According to PET-OMAD-S (machine-learned potential), tetragonal TiNbRu<sub>4</sub>Al<sub>2</sub> (P4/mmm, no. 123) has a bulk modulus of 215 GPa.

At the LDA level, orthorhombic Cd<sub>2</sub>ZnSeTe<sub>2</sub> (Imm2, no. 44) (+1% (100) biaxial strain) shows a mean electron mass of 0.05 m_e.

At the Tersoff (force field) level, wurtzite SiGe (P6<sub>3</sub>mc, no. 186) shows an energy relative to the R-3m structure of 2.24 meV/atom.

According to HSE06@PBE, tetragonal MgSnS<sub>2</sub> (P4mm, no. 99) has a computed band gap of 1.23 eV.

According to PBE, Ba2HgZnO4 (P4/mmm) (+1% biaxial strain in the (001) plane) has a volume of 19.6 Å³/atom.

According to CHGNet 0.3.0+D3(BJ) (machine-learned potential), tetragonal Zn<sub>2</sub>SSe (P-4m2, no. 115) ((001) plane strained biaxially by +1.5%, remaining dimensions unchanged) (remark: without LO-TO splitting) has a top optical phonon of 251 cm-1.

According to MACE-MPA-0 (machine-learned potential), a sheet of CdSiCl6 (remark: without LO-TO splitting) has a top optical phonon of 387 cm-1.

According to revPBE, FePt9 (P-6m2) has a density of states within about 0.2 eV of the Fermi level of 1.511 states/eV per atom, a spin polarisation near the Fermi level of -2.09 % and a largest spin moment on one atom of 3.023 μB.

At the PET-OMAD-S (machine-learned potential) level, monoclinic Pb<sub>6</sub>SeTe<sub>5</sub> (P2/m, no. 10) shows an energy of formation of -0.39 eV/atom.

At the rev-vdW-DF2 level, monoclinic Sn<sub>3</sub>GeO<sub>4</sub> (Cm, no. 8) shows a lattice constant a of 5.024 Å, a lattice constant b of 4.623 Å, a lattice constant c of 11.83 Å, a density of 5.958 g/cm³, a mean distance to the nearest neighbour of 2.082 Å and a β of the conventional cell of 91.31 °.

At the PBEsol level, tetragonal HfRuPtSi<sub>2</sub> (I-4m2, no. 119) shows a density of 11.59 g/cm³, a mean distance to the nearest neighbour of 2.455 Å, a lattice constant a of 3.929 Å, a lattice constant c of 9.854 Å and a mean distance from the Pt site to its 4 nearest neighbours of 2.373 Å.

At the MACE-MPA-0 (machine-learned potential) level, tetragonal tantalum arsenide (I4<sub>1</sub>md, no. 109) shows a volume of 17.5 Å³/atom.